a-InGaZnO (In:Ga:Zn = 1:3:2), In atom (neighbours O at 1.98, 2.07, 2.11 and 2.11 Å; nearest metal Zn at 3.07 Å; 2.64 Å from the defect) at an O vacancy (charge +1; the missing O was bonded to 1 In, 1 Ga and 2 Zn; nearest metals Ga at 1.6 Å, Zn at 1.8 Å, In at 2.6 Å, Zn at 2.8 Å and Ga at 3.4 Å); LAK on r2SCAN geometries (remark: a learned potential made the glass; this form is never the stable one in HSE06); s contribution to the local spin moment in the PAW sphere -0.002 electrons; np↑ − np↓ within the atomic PAW sphere -0.003 electrons; d-projected spin population within the atomic PAW sphere 0.001 electrons
the reaction AlFI3* → AlFI2* + I* on Al-terminated γ-TiAl(110); optB88-vdW//rev-vdW-DF2 (remark: the same calculation in rev-vdW-DF2 missed its lab check); intrinsic activation energy of the surface step, from the adsorbed reactant 0.50 eV
H2O2 + Si(GeH3)2(SiH3)(SiH2OH) → H2O + Si(GeH3)2(SiH3)(OSiH2OH) (in water), 1 molar in pure water, molecules treated as undissociated, explicit solvent omitted; PBE0-D3(BJ)/SMD//B3LYP-D4 (remark: checked against only a few measurements); reaction free energy at 25 °C -474.4 kJ mol⁻¹
surface reaction CCN_ads → C2_ads + N_ads on CoSi(100), Co/Si termination; RPBE//rev-vdW-DF2 (remark: not checked against measurements); ΔE of reaction with adsorbates at infinite separation 0.63 eV
H-terminated Si0.5Ge0.5(100)-(2×1) (one H per dimer atom) after adsorption of 6.5 O atoms/nm², removal of one surface atom as GeO(g), 1.23 nm² slab cell; rev-vdW-DF2//r2SCAN+rVV10 (remark: not checked against measurements; a rebuilt layer, which a real surface needn't reach; an upper bound; one random arrangement of the alloy); E_rem, lowest value among the sites found, any ligands sourced from the surface 3.67 eV
aqueous species Cr(C2H3N3)(H2O)5³⁺, octahedral, quartet, ligand bound by 1 ring N, protonated at ring N; ligand, in any protonation state: 1,2,4-triazole; B3LYP-D4/C-PCM with no outer waters; bond distance d(O–H) for the H with the most positive atomic charge 0.974 Å; zero-point energy 496.5 kJ mol⁻¹; co-ordination number of the chromium centre 6
CsCl-structured NiAl(110) on both sides of 6.9 N atoms per square nanometre, stack given from the bottom upwards, close-packed rows aligned; r²SCAN (remark: an idealized interface; a lower structure may exist); net Bader charge of the N normalized to interface area -15.6 e/nm²
wurtzite InN, In-site Sb, +2 charge state, 1 × 10²⁰ defects per cm³, excluding scattering by free carriers, isotropic average; HSE06 (partly with r2SCAN force constants) + T-matrix and Boltzmann transport (remark: the same calculation in r2SCAN missed its lab check on dopants that give free carriers; the defect's scattering is probably a little low); phononic thermal conductivity kph at 200 K 131 W/(m K); phononic thermal conductivity kph at 400 K 64.6 W/(m K); phononic thermal conductivity kph at 600 K 42.8 W/(m K)
added Rh atom in a-Si3N4, total charge +3, EF halfway between the band edges, sample mean over cells with the metal at each cell's lowest-energy site; r2SCAN+rVV10 on r2SCAN geometries (remark: not checked against measurements; a learned potential made the glass; charge or spin leaves the guest in some cells; the guest binds to a flaw of the glass in some cells); incorporation energy with respect to bulk Rh 5.44 eV; solution energy relative to a free rhodium atom -0.35 eV
alpha-Al2O3, pair made of a vacancy on the O sublattice and Al-site Ga, charge +2, atom: O with 1 Ga at 1.89 Å and 3 Al at 1.90 to 2.00 Å, 1.9 Å from the defect; HSE06 ΔSCF on r2SCAN geometries (remark: such values missed their lab check); O 1s core-level binding energy shift from the defect-free crystal 1.14 eV
Hf-substituted perovskite SrTiO3 (1 Hf on Ti sites per 4 formula units), P1 phase, (001) film, biaxial strain of +2%, a ≤ b in pseudocubic notation; GGA-PBEsol (remark: the same calculation in r2SCAN+rVV10 missed its lab check; for one orientation of the dopants; the cell is polar, so this may be a frozen ferroelectric's response; r2SCAN+rVV10 missed a lab check of how strain shifts anatase's soft mode; omits the quantum motion that keeps real SrTiO3 non-polar); frequency of the soft mode polarized along a 66 1/cm; soft phonon frequency for polarization along b 55 1/cm; frequency of the c-polarised soft phonon 109 1/cm; relative weight of the soft mode in the phonon part of the permittivity (E ∥ a) 0.12; soft-mode fraction of the ionic dielectric constant along b 0.22; relative contribution of the soft mode to the lattice dielectric constant along c 0.38
amorphous oxide of In and Zn in the atomic ratio 5:1, Zn atom (neighbours O at 1.94, 1.98 and 2.05 Å; H at 1.73 Å; nearest metal Zn at 3.07 Å; 1.73 Å from the defect) at an O vacancy holding two H (charge +2; as one H on metal and a hydroxyl; the missing O was bonded to 4 In and 1 Zn; nearest metals Zn at 2.0 Å, In at 2.3 Å, In at 2.6 Å, In at 2.7 Å and In at 2.8 Å); LAK on r2SCAN geometries (remark: such values missed their lab check; a learned potential made the glass); ⁶⁷Zn NQCC (C_Q) 22.4 MHz; asymmetry parameter η of the electric field gradient tensor 0.26